formula & space group & case & method & remark & result \\
\hline
Si(100)-(2×1) slab fully Br-capped at the dimers, one Br per dimer atom & - & etch step (*Si)2SiBr2 + H(g) → (*Si)SiHBr2 + *Si• (H• breaking the Si-Si back bond; once the site has reacted with 1 Br2), lateral cell area of 1.18 nm² & HSE06-D3(BJ)//r²SCAN+rVV10 & not checked against measurements; includes the strain of a crowded layer; one ligand starts as a bridge to another atom; other bonds change too & energy change from the separated reactants to the product -1.71 eV \\
unsupported 6-cation-layer (001) slab cleaved from ferroelectric o-ZrO$_{2}$ (Pca21) & - & polar axis c, 1×2 cell, with 2 × (OH⁻ added on the positive face and H⁺ added on the negative face), doped with 1 Al for Zr and 1 interstitial H per 53 Å² cell, dopants in the middle layers & one-shot HSE06 on r²SCAN+rVV10 orbitals and geometries & not checked against measurements & dopant solution energy (sources: corundum and H$_{2}$O, sink: monoclinic ZrO$_{2}$) 0.674 eV per Al \\
Y3Os & Pnma & r2SCAN structure, axes c < a < b & r2SCAN & - & ballistic-limit conductance per cross-sectional area, current crossing the (111) plane 0.234 ×10¹⁵ S/m² \\
dissociation of an isolated Si(O)H molecule into SiH and O⁻ upon capture of a free electron & - & - & PBE0-D3(BJ)//ωB97X-D3(BJ) & not checked against measurements & thermodynamic energy threshold E$_{thr}$ at 0 K 4.53 eV \\
wurtzite ZnO with lanthanum substituted on 8.33% of cation sites and a compensating cation-vacancy concentration of 4.17% of cation sites & - & fully relaxed Zn$_{42}$La$_{4}$O$_{48}$ supercell, one special quasi-random structure & r²SCAN+rVV10 & not checked against measurements & electromechanical coupling coefficient k_t² 8.7 % \\
amorphous HfO$_{2}$ with 6.7 OH groups/nm² & - & F atom (bonded to C; one of 3 alike) of intact adsorbed CF3COOH, adsorbate coverage of 0.84 per nm² & r²SCAN+rVV10 & one small patch, and a learned potential made the glass; at best metastable, as a reacted form is lower; a bond of the surface opens & internuclear distance of the fluorine-carbon bond 1.34 Å; height above the topmost non-hydrogen atom of the adsorbate-free surface 1.0 Å \\
gas-phase reaction PH2(NHMe) → PH2 + NHMe & - & - & PBE0-D3(BJ) & not checked against measurements & BDE_298 291.3 kJ/mol; reaction entropy at a temperature of 298 K and a pressure of 1 bar 164 J/(mol K) \\
the gas-phase dissociative ionization e⁻ + GeHMe → GeMe + H⁺ + 2 e⁻ & - & - & r²SCAN-D4//ωB97X-D3(BJ) & not checked against measurements & thermodynamic energy threshold E$_{thr}$ at 0 K 16.43 eV \\